tetragonal Mo1 Nb7 in #123, neutral antisite molybdenum on the niobium sublattice (MoNb) (site 2 of 4), simulation box of 32 atoms by DFT-HSE06 -> density of states within about 0.4 eV of the Fermi energy 1.038 states/eV per atom
monoclinic Cd1 Cu2 S1 Sn1 Te3 in #8, arsenic atom occupying a tellurium lattice site (AsTe) (site 2 of 2), 1 out of 12 by DFT-PBEsol -> density of states within about 0.4 eV of the Fermi energy 0.280 states/eV per atom